| crystal | symmetry | method | V/N [Å^3/atom] |
|---|---|---|---|
| Pb4CdSe2Te3 | #160 | HISS | 30.8 |
| AlS | R-3m | r2SCAN+rVV10 | 21.8 |